Compound & Space group & System & Functional & Remark & Result \\
\hline
MoS$_{2}$ (molybdenum sulfide) & - & free-standing 2D crystal, -0.8% uniaxial strain in its plane, at right angles to a shortest lattice vector & DFT (PBEsol) & without LO-TO splitting & highest zone-center phonon 473 cm-1 \\
intermetallic MnCoPt & No. 107 & - & SevenNet-0 (machine-learned potential) & doubtful: it relaxed to a cell whose proportions differ from the given one's by over 8% & volume 13 Å³/atom \\
Zn$_{3}$O$_{2}$Se & No. 44 & - & MACE-MPA-0 (machine-learned potential) & - & formation energy -1.2 eV/atom \\
HfGeSi$_{2}$O$_{8}$ & No. 156 & at 3 GPa & BLYP & - & hole mass (harmonic mean over directions) 1.681 m_e \\
AgAuSb (silver gold antimonide) & No. 129 & - & DFT-LDA & - & formation energy 0.1 eV/atom \\
B2 TiAu & Pm-3m & - & DFT-LDA & doubtful; without LO-TO splitting & highest zone-center phonon 150 cm-1 \\
CsGaRe2O6 & P4/mmm & - & DFT (PBE) & doubtful & largest spin moment on one atom 0.000 μB \\
Ba$_{3}$Zr$_{2}$O$_{7}$ (barium zirconium oxide) & No. 139 & - & DFT (PBE) & doubtful & hole mass (harmonic mean over directions) 1.425 m_e \\
CdZnGa4O8 & F-43m & -2.4% uniaxial strain along [110] & DFT (PBE) & - & calculated band gap 2.0 eV \\
ZnSnS$_{2}$ (zinc tin sulfide) & No. 129 & at 2 GPa & r²SCAN+rVV10 & - & lattice constant a 4.783 Å; lattice constant c 7.872 Å; density 4.578 g/cm³; mean distance to the nearest neighbour 2.529 Å \\
MgZnO$_{2}$ (magnesium zinc oxide) & No. 156 & +0.5% biaxial strain in the (0001) plane & LDA+U & - & energy relative to the unstrained cell 0.205 meV/atom; mean in-plane stress, positive in tension 0.947 GPa \\
Y$_{2}$InGaO$_{6}$ (yttrium indium gallium oxide) & No. 187 & - & DFT (PBEsol) & - & lattice constant a 3.590 Å; lattice constant c 11.81 Å; density 5.776 g/cm³; mean distance to the nearest neighbour 2.059 Å; shortest distance from Ga to its first shell of neighbours 1.857 Å; longest distance from Ga to its first shell of neighbours 2.073 Å \\